{"compound": "monoclinic CaC", "space_group": "C2/c, monoclinic", "method": "DFT (r2SCAN)", "net magnetic moment [μB per atom]": 0.00}
{"compound": "BeGaAsTe", "space_group": "R3m", "method": "r2SCAN+rVV10", "net magnetic moment [μB per atom]": 0.00}